| Crystal | System | Theory | Remark | Result |
|---|---|---|---|---|
| zincblende AlSb | H replacing Sb, 1×10²⁰ cm⁻³ defects in the -2 charge state, H displaced on relaxation into an interstitial–vacancy-like pair, without phonon–carrier scattering | r2SCAN + T-matrix and Boltzmann transport | this method missed its lab check on dopants that give free carriers; the defect's scattering is probably a little low; rough, as an atom is too loosely held to be harmonic | mean phonon-defect scattering rate from the force-constant change alone (0.5 THz) 6.4 ns⁻¹; mean phonon-defect scattering rate from the force-constant change alone (1 THz) 340 ns⁻¹; mean phonon-defect scattering rate from the force-constant change alone (1.5 THz) 96 ns⁻¹; mean phonon-defect scattering rate from the force-constant change alone (2 THz) 88 ns⁻¹; mean phonon-defect scattering rate from the force-constant change alone (3 THz) 98 ns⁻¹ |
| w-Ga$_{0.67}$Sc$_{0.33}$N(0001) capacitor (Al(111) electrodes, shorted, V = 0) | 8 cation planes thick, ordered alloy with zigzag chains of the rarer cation, fcc Al strained to fit the film, single domain | RPBE on r2SCAN+rVV10 geometries | the same calculation in r2SCAN+rVV10 missed its lab check; an electrode reconstructed; an interface reacted; includes any change in the interface's bonding | change in the electron barrier on polarization switching (pointing away from the electrode minus toward it) -0.24 eV |
| gas-phase dissociation SeH(tBu)⁻ (in loosely held pieces) → SeH + tBu⁻ | - | ωB97M-V//ωB97X-D3(BJ) | not checked against measurements; the ion is at best metastable | dissociation energy at 0 K 2.47 eV |
| amorphous InGaZnO$_4$ quenched at 270 K/ps | Zn atom (bonded to 4 O; to 5 O without the defect; 2.47 Å from the defect) at an O vacancy (charge +2; the missing O was bonded to 2 In, 1 Ga and 1 Zn; nearest metals In at 2.3 Å, Zn at 2.5 Å, In at 3.0 Å, Ga at 3.3 Å and Ga at 3.4 Å) | r²SCAN | such values missed their lab check; a learned potential made the glass; includes a lasting rearrangement of the glass | quadrupole coupling C_Q of ⁶⁷Zn -20.0 MHz; field-gradient asymmetry η 0.63 |
| Y-doped polar orthorhombic HfO$_2$ (Pca2₁) with Y on 12.5% of cation sites and charge-compensating vacancies on 3.12% of O sites | 0 GPa, one Hf$_{28}$Y$_4$O$_{62}$ quasirandom supercell, spatially uniform +P to −P switching, tetragonal pathway | r2SCAN+rVV10 | - | volume per cation site (at the transition state) 33.70 Å³; theoretical band gap (at the transition state) 4.49 eV |
| corundum (Al$_2$O$_3$) | vacancy–C complex (V$_{\mathrm{Al}}$–C$_{\mathrm{Al}}$), charge -2, atom: O with 1 C at 1.29 Å and 2 Al at 1.97 to 2.01 Å, 1.3 Å from the defect | r2SCAN ΔSCF | such values missed their lab check | core-level O 1s binding-energy shift (relative to the perfect crystal) 2.07 eV; initial-state part of the O 1s shift (relative to the perfect crystal) 1.99 eV; final-state (screening) part of the O 1s shift (relative to the perfect crystal) 0.08 eV |
| a-InGaO (In:Ga = 3:1) | O atom (neighbours In at 2.12 Å (which has 6 O), In at 2.17 Å (5 O), In at 2.26 Å (6 O), In at 2.27 Å (5 O); 2.76 Å from the defect) at an O vacancy (charge +2; the missing O was bonded to 2 In and 1 Ga; nearest metals In at 2.4 Å, In at 2.5 Å, Ga at 3.0 Å, In at 3.2 Å and Ga at 3.4 Å), spectrum broadened by 1 eV, photon energies calibrated using the experimental ZnO peak | LAK with a full core hole on r2SCAN geometries | not checked against measurements; a learned potential made the glass | peak cross-section of the O K-edge absorption (1st of 2 peaks) 1.16 Mb; peak cross-section of the O K-edge absorption (2nd of 2 peaks) 0.88 Mb |
| elementary step Si$_3$H$_8$* + * → SiH$_3$SiH$_2$* + SiH$_3$* on tetragonal WSi$_2$(112) with Si termination | - | harmonic transition-state theory on RPBE//rev-vdW-DF2 | the reactant is unbound in this method, so this means little | log10 of the forward rate constant in s⁻¹ (200 °C) 4.4; log10 of the forward rate constant in s⁻¹ (300 °C) 5.8; log10 of the forward rate constant in s⁻¹ (400 °C) 6.7 |